Computed values

GGA-PBEsol predicts that diffusion of the Ru vacancy along the coincidence interface of RuAl(110) with Si-terminated 3C-SiC(111) (13:20 coincidence cell, rotation angle 16.1°, SiC strained by 0.8% and -1.3%) (remark: the same calculation in r2SCAN missed its lab check; an idealized interface) has a ΔE_seg (reference: same defect in bulk RuAl, negative = segregation favored) of -0.92 eV.
GGA-PBEsol gives diffusion of the interstitial O along the Σ5 (310)[001] symmetric tilt grain boundary in CsCl-type RuAl (remark: not checked against measurements) a ΔE_seg (reference: same defect in bulk RuAl, negative = segregation favored) of -1.74 eV.